[r²SCAN+SOC] titanium tantalum silicide TiTaSi in P31m, trigonal, neutral Ta-on-Ti antisite defect, 27-atom cell, μi = μi(pure element) (remark: doubtful: it includes the strain energy of another functional's geometry): formation energy = 0.70 eV
[r²SCAN+rVV10+SOC] ordered Hg0.25Zn0.75S0.75Se0.25 in R3m, rhombohedral, neutral Hg-on-S antisite defect (site 3 of 3), 32-atom cell, μi = μi(pure element) (remark: doubtful: it includes the strain energy of another functional's geometry): formation energy = 3.02 eV
[DFT-PBEsol] TaPd9Ga2 intermetallic in P4/mmm, tetragonal, neutral Ga-on-Ta antisite defect, 48-atom cell, μi = μi(pure element): formation energy = 0.69 eV
[DFT-r2SCAN] zirconium tungsten nitride ZrWN2 in P-6m2, hexagonal, neutral interstitial W, 32-atom cell, μi = μi(pure element) (remark: doubtful): formation energy = 3.79 eV
[DFT-HSE06] VNbCSn in P-6m2, hexagonal, neutral missing Nb atom, 32-atom cell, μi = μi(pure element) (remark: doubtful: it includes the strain energy of another functional's geometry): formation energy = 2.90 eV
[r²SCAN-L] strontium titanium oxide SrTiO3 in R-3c, rhombohedral, neutral missing Ti atom, 40-atom cell, μi = μi(pure element) (remark: doubtful: it includes the strain energy of another functional's geometry): formation energy = 15.00 eV
[DFT-PBEsol] Y6Se2S3 in P-1, triclinic, neutral Se-on-Y antisite defect (next to 3 S and 3 Se), 33-atom cell, μi = μi(pure element) (remark: doubtful: it relaxed to a cell whose proportions differ from the given one's by over 8%): formation energy = 3.37 eV
[DFT (LDA)] yttrium scandium aluminum nitride YSc3Al2N6 in C2/m, monoclinic, neutral missing N atom (next to 2 Al and 4 Sc), 36-atom cell, μi = μi(pure element) (remark: doubtful: it includes the strain energy of another functional's geometry): formation energy = 3.92 eV
[DFT-r2SCAN] Sr2MgIr4Ge3 in P-4m2, neutral Ge vacancy (5-fold site), 30-atom cell, from the pure elements: formation energy = 3.68 eV
[DFT-HSE06] SrCa2Ag9 intermetallic in C2/m, monoclinic, neutral Ca-on-Ag antisite defect (site 1 of 3), 36-atom cell, μi = μi(pure element) (remark: doubtful: it includes the strain energy of another functional's geometry): formation energy = 1.18 eV
[AM05] ordered InP0.625Sb0.375 in Cm, monoclinic, neutral Li interstitial, 32-atom cell, μi = μi(pure element) (remark: doubtful: it includes the strain energy of another functional's geometry): formation energy = -0.32 eV
[DFT-PBEsol] ScPdZn4 intermetallic in F-43m, cubic, neutral missing Zn atom, 24-atom cell, μi = μi(pure element): formation energy = 0.05 eV
[DFT-HSE06] Ta3Nb2TiC6 in P1, neutral C vacancy (site 1 of 6), 24-atom cell, from the pure elements (remark: doubtful: it includes the strain energy of another functional's geometry): formation energy = 0.41 eV
[DFT-r2SCAN] Sc2RuNi intermetallic in Fm-3m, cubic, neutral Ni-on-Ru antisite defect, 32-atom cell, μi = μi(pure element): formation energy = 0.47 eV
[vdW-DF3-opt2] MgNbPt2 intermetallic in P4/mmm, tetragonal, neutral Nb-on-Mg antisite defect, 32-atom cell, μi = μi(pure element) (remark: doubtful: it includes the strain energy of another functional's geometry): formation energy = 1.62 eV
[DFT-HSE06] GaAlNP in Pmn2_1, orthorhombic, neutral Ga-on-P antisite defect, 32-atom cell, μi = μi(pure element) (remark: doubtful: it includes the strain energy of another functional's geometry): formation energy = 2.56 eV
[MACE-MPA-0 (machine-learned potential)] Ta2Mo2S7Te in P3m1, neutral Ta-on-Mo antisite (site 2 of 2), 36-atom cell, from the pure elements (remark: doubtful: it includes the strain energy of another functional's geometry): formation energy = -0.54 eV
[vdW-DF3-opt1] ZrRu2Sn intermetallic in P4/mmm, tetragonal, neutral missing Ru atom, 32-atom cell, μi = μi(pure element): formation energy = 1.36 eV
[DFT-HSE06] Ta5W2 intermetallic in R-3m, rhombohedral, neutral W-on-Ta antisite defect (next to 7 Ta and 1 W), W-rich case, periodic cell with 28 atoms (remark: doubtful: it includes the strain energy of another functional's geometry): formation energy = -0.33 eV
[TM] Ti6Ru7Al16 intermetallic in Fm-3m, cubic, neutral missing Al atom (13-fold site), 29-atom cell, μi = μi(pure element) (remark: doubtful: it includes the strain energy of another functional's geometry): formation energy = 3.19 eV
[MACE-MPA-0 (machine-learned potential)] ordered KTa0.5Nb0.5O3 in Imm2, orthorhombic, neutral missing O atom (site 1 of 3), 30-atom cell, μi = μi(pure element): formation energy = 4.79 eV
[DFT-r2SCAN] Sc6PtSe5 in C2/m, neutral Se vacancy (site 1 of 3), 36-atom cell, from the pure elements: formation energy = 4.62 eV
[r²SCAN+D3(BJ)-ATM] gallium aluminum phosphide Ga2AlP3 in Pm, monoclinic, neutral missing Al atom (site 2 of 2), 24-atom cell, μi = μi(pure element) (remark: doubtful: it includes the strain energy of another functional's geometry): formation energy = 5.27 eV
[DFT (LDA)] HfSn3S6Se2 in P3m1, trigonal, neutral S-on-Sn antisite defect (site 3 of 3), 36-atom cell, μi = μi(pure element) (remark: doubtful: it includes the strain energy of another functional's geometry): formation energy = 2.30 eV
[DFT-HSE06] TaIr7 intermetallic in Fm-3m, cubic, neutral missing Ta atom, Ir-rich case, periodic cell with 32 atoms (remark: doubtful: it includes the strain energy of another functional's geometry): formation energy = 1.04 eV
[r²SCAN+D3(BJ)] PtTiNb2S8 in P3m1, neutral Nb vacancy (site 1 of 2), 36-atom cell, from the pure elements: formation energy = 5.58 eV
[DFT-PBEsol] GeSi8C in Cm, neutral C vacancy, 60-atom cell, from the pure elements: formation energy = 0.70 eV
[DFT-HSE06] VCuAl in I4mm, neutral V-on-Al antisite, 27-atom cell, from the pure elements (remark: doubtful: it includes the strain energy of another functional's geometry): formation energy = 0.89 eV
[PET-OMAD-S (machine-learned potential)] InGa7PSb7 in Cm, neutral Ga vacancy (site 7 of 7), 32-atom cell, from the pure elements: formation energy = 1.90 eV
[DFT-r2SCAN] Al7P6As in R3m, rhombohedral, neutral missing Al atom (site 6 of 7), 56-atom cell, μi = μi(pure element): formation energy = 5.31 eV
[DFT-r2SCAN] cobalt nickel indium antimonide CoNiInSb in Pmma, orthorhombic, neutral Co-on-In antisite defect, 32-atom cell, μi = μi(pure element) (remark: doubtful: it includes the strain energy of another functional's geometry): formation energy = 1.25 eV
[DFT-HSE06] Al2SSe2 in I4_1md, tetragonal, neutral missing S atom, 30-atom cell, μi = μi(pure element) (remark: doubtful: it includes the strain energy of another functional's geometry): formation energy = 3.52 eV